Simulation summary

1. CuLuO3 in Pnma: r2SCAN+U+rVV10 K_0 202 GPa
2. OsLa4CI2 in P-3m1: r²SCAN density ρ 7.04 g/cc, energy relative to competing phases 47 meV/atom, cohesive energy 5.09 eV atom⁻¹, DOS at E_F 0.47 per eV per atom
3. AlCdSbSe in Pmn21: r2SCAN+rVV10 E_form -0.51 eV atom⁻¹
4. Zr2ScN3(001) surface in I4/mmm: r²SCAN work function 1.87 eV